Simulation summary

Al₆TiZr (space group P4/mmm)
functional: PBEsol
B0: 110 GPa

HfTa2B2 (space group P4/mbm)
functional: r2SCAN
B0: 229 GPa